Calculated properties

[r2SCAN+rVV10] free-standing graphene sheet with one He atom on it and a V_6 pore (one missing hexagon) whose 6 edge atoms are replaced by O: zero-point correction to the energy relative to the free gas (at the transition state for passing through) = 0.016 eV
[r2SCAN+rVV10] single N2 molecule on suspended graphene with one H-terminated nanopore (ten atoms of two adjacent rings missing, one H on each of 8 rim atoms): zero-point correction to the energy relative to the free gas (at the transition state for passing through) = 0.025 eV